First-principles data

Within DFT-r2SCAN, tetragonal Al4CoFe2 [I4/mmm, tetragonal] is found to have a lattice constant a of 5.619 Å, a lattice parameter c of 5.669 Å, a density of 5.168 g/cm³, a mean NN distance of 2.440 Å and a mean bond length at the Al site for 6-fold coordination of 2.440 Å.
tetragonal ZnBa2 [I4/mmm, tetragonal] was studied in DFT-PBEsol, where its ΔE_f equals -0.12 eV per atom.
tetragonal RhRuMoW [P4mm, tetragonal] ((3+3) SL) was studied in DFT-PBEsol, where its volume per atom equals 14.4 Å3/atom.
Within HSE03, rock salt zirconium carbide [Fm-3m, cubic] is found to have a calculated E_gap of 0.00 eV.
Within DFT-HSE06, tetragonal SnPd2CaSi [I4mm, tetragonal] is found to have a density of electronic states g(E) within roughly 0.4 eV on either side of the Fermi level of 0.410 states/eV per atom.
WPt2Pd2 [C2/m] was studied in MACE-MPA-0 (machine-learned potential), where its shear modulus (VRH average) equals 99.36 GPa, its Hill Young's modulus E_H equals 264.3 GPa, its Poisson's ratio (Voigt–Reuss–Hill average) equals 0.330, its longitudinal acoustic velocity (polycrystalline average) equals 4.795 km/s, its isotropic aggregate V_S equals 2.416 km/s and its elastic Debye temperature θ_D equals 324.5 K.
Within DFT-r2SCAN, monoclinic HgIn4SeTeS [P2/m, monoclinic] ((3+3) SL) is found to have a density of electronic states g(E) within roughly 0.4 eV on either side of the Fermi level of 0.319 states/eV per atom.
Within DFT-PBEsol, β-molybdenum diboride [R-3m, rhombohedral] is found to have a ΔE_f of -0.49 eV per atom. In the lab, MoB2 (hexagonal, P6/mmm) shows a formation enthalpy of -96.2 kJ/mol (298 K).
Within DFT-HSE06, orthorhombic ZnMg3SeSTe2 [Pmm2, orthorhombic] ((1+1) SL) is found to have a ΔE_f of -1.11 eV per atom.
Eu2Zn4Si3Ge [Amm2] was studied in DFT-HSE06, where its density of electronic states g(E) within roughly 0.4 eV on either side of the Fermi level equals 0.176 states/eV per atom, its spin polarisation in the vicinity of the Fermi level equals 19.80 % and its largest local spin magnetic moment μ_spin equals 6.968 μ_B.
SrCdBiH [P4/nmm] was studied in r²SCAN+D4, where its ΔE_f equals -0.57 eV per atom.
orthorhombic Pt2Nb [Immm, orthorhombic] was studied in DFT-PBEsol, where its ΔE_f equals -0.74 eV per atom.
Within PBEsol+DMFT, trigonal ordered Fe2In0.5Ga0.5 [P-3m1, trigonal] ((1+1) SL) is found to have a calculated E_gap of 0.00 eV.
Within MACE-MPA-0 (machine-learned potential), VMoB3 [Amm2] (1 + 1 superlattice) is found to have a bulk modulus B_0 of 345 GPa.
Within SevenNet-0 (machine-learned potential), TiPtSi2 [Cmcm] (remark: doubtful: it relaxed to a cell whose proportions differ from the given one's by over 8%) is found to have a bulk modulus B_0 of 127 GPa.
Within DFT-PBEsol, trigonal Co2ZrLaGe2 [P-3m1, trigonal] is found to have a ΔE_f of -0.70 eV per atom.
Within PBEsol+SOC, tetragonal Fe2CoMn [P4/mmm, tetragonal] ((1+1) SL) is found to have a magnetization M of 1.86 μB/atom.
Within DFT-PBEsol, tetragonal Fe2Ta3 [I4/mmm, tetragonal] is found to have a volume per atom of 14.9 Å3/atom.
Within HISS+SOC, monoclinic Pd4La2Sb2AsP [P21/m, monoclinic] ((2+2) SL) is found to have a calculated E_gap of 0.00 eV.
rhombohedral sodium tantalate [R3c, rhombohedral] was studied in DFT-r2SCAN (remark: doubtful), where its hole eff. mass (directional harmonic avg.) equals 6.156 mₑ.
Ti6AlSn [P-3m1] (2 + 2 superlattice) was studied in DFT-PBEsol, where its ΔE_f equals -0.32 eV per atom.
Within MS2, tetragonal hafnium germanate [I41/a, tetragonal] (remark: doubtful) is found to have a hole eff. mass (directional harmonic avg.) of 1.384 mₑ.
Within mBEEF, IrRhCo8 [P2/m] (1 + 1 superlattice) is found to have a magnetization M of 1.63 μB/atom.
Ti2TaWMo2Co2 [Pmm2] (2 + 2 superlattice) was studied in DFT-PBEsol, where its volume per atom equals 14.5 Å3/atom.